DFT results

At the r²SCAN+rVV10 level, the reaction B-C + NH3 → B-NH2 + H-C of one molecule with one B-C bond in a-SiBCN containing 8 at.% H (Si28B24N54C8H10 cell) (for one typical 1.62 Å bond joining the target B (neighbors: 2 N, 1 C) to the leaving C (neighbors: 3 B, 1 Si, angles to this bond 104°, 113° and 133°)) (remark: this method missed its lab check on reaction energies; the glass is a bond-switching model; this glass's gap and easiest reactions may be those of defects) shows a reaction energy (from the free gas and the empty glass, negative if favourable) of -0.62 eV.
At the rev-vdW-DF2 on r²SCAN+rVV10 geometries level, the reaction Si-CH3 + NH3 → Si-NH2 + CH4 of one molecule with one Si-CH3 bond in porous organosilicate glass (SiCOH) with two methyl groups to three Si (modelled as Si27C18O45H54) (at one 1.83 Å bond picked as typical, with the attacked Si bonded to 3 O and 1 C, and the leaving C to 3 H and 1 Si at angles of 110°, 110° and 112° to the bond) (remark: the same calculation in r2SCAN+rVV10 missed its lab check on reaction energies; the glass is a bond-switching model) shows a reaction energy (from the free gas and the empty glass, with the by-product removed to the gas, negative if favourable) of -0.61 eV.
According to rev-vdW-DF2//r²SCAN+rVV10, the reaction O-H* + Ru(EtCp)2 → O-Ru(EtCp)* + EtCpH (Ru(EtCp)2 = bis(ethylcyclopentadienyl)ruthenium) on a-Al2O3 (7.2 OH/nm²) (slab cell with a surface area of 1.11 nm²) (remark: not checked against measurements; one patch of a glass that a learned potential made; the slab has a lower form) has a reaction energy (from the separated reactants to the adsorbed products) of 0.42 eV, a reaction energy (from the separated reactants to the separated products) of 1.57 eV and a desorption energy of the gaseous product of 1.15 eV.
At the r²SCAN+rVV10//rev-vdW-DF2 level, Ti(NH)I3(ads) → TiNI3(ads) + H(ads) on TiN(100) with mixed N/Ti termination (remark: this method puts whole depositions too far uphill) shows a reaction energy (each species adsorbed separately) of 0.85 eV.